Q: What does r2SCAN give for Mg4Pt5ZnGe5 in I-4, tetragonal (anion: Ge)?
A: The reaction energy for hydrolysis to GeH4 is -2.19 eV per H₂O.